We ran r²SCAN on Ru5CoAl4 (P4/mmm) and found that its magnetic moment is 0.41 μB/atom. When Cu2Co8In5Ga (I4/mmm) is calculated with mBEEF, the magnetic moment is 0.66 μB/atom.